C8H13Br2NO4 (P2_1); r²SCAN+rVV10; theoretical bandgap: 3.4 eV
Y6GeP2S3 (C2/m); r2SCAN; unscreened free-electron (Drude) plasma energy: 4.31 eV; lowest of the three principal unscreened plasma energies: 4.16 eV; lowest plasmon energy: 16.89 eV; solar absorptivity of the opaque material: 61 %; light transmittance τv of a 10 nm layer: 57 %; hyperbolic spectral bandwidth Δ(ħω): 0.00 eV